First-principles data

PET-MAD-S 1.6 (machine-learned potential) predicts that CsCl-type InLa in Pm-3m has an energy of formation of -0.60 eV per atom.